DFT results

- CH₃C(O)CHC(CH₂)O* + O* -> CH₂C(O)CHC(CH₂)O* + OH* on Rh (100): optB88-vdW//rev-vdW-DF2 (remark: the same calculation in rev-vdW-DF2 missed its lab check; a lower path, on which other bonds change too, may exist) activation barrier from the separately adsorbed reactants 0.86 eV
- reaction Ir(MeCp)(cod)* + O* → Ir(cod)* + cyclo[C(CH3)(O)CHCHCHCH]* on Ir(111) precovered with 7.4 O per nm², 1.61 nm² cell, cod: 1,5-cyclooctadiene: rev-vdW-DF2 (remark: this method missed its lab check on clean surfaces' barriers; includes a transfer of charge that depends on the cell, and is probably overstated; the barrier may be too high, as the path starts above the reactants' lowest state; the path may rise further; only an estimate, as no saddle converged) activation barrier from the separately adsorbed reactants 2.78 eV
- the reaction H2O* + Cl* → HCl* + OH* on Ru(0001) precovered with 5.9 Cl per nm², 1.02 nm² cell: optB88-vdW//rev-vdW-DF2 (remark: the same calculation in rev-vdW-DF2 missed its lab check on clean surfaces' barriers) activation barrier from the separately adsorbed reactants 1.43 eV, reverse activation barrier from the separately adsorbed products 0.21 eV
- step MoOCl₄* + Si* → MoOCl₃* + SiCl* on Si-terminated Mo₃Si(110) at a pre-existing Si coverage of 8.9 per nm², in-plane cell area 1.35 nm²: optB88-vdW//rev-vdW-DF2 (remark: the same calculation in rev-vdW-DF2 missed its lab check on clean surfaces' barriers; an adsorbed state may be short-lived; it may split as it lands; only an estimate, as no saddle converged) activation barrier from the separately adsorbed reactants 0.12 eV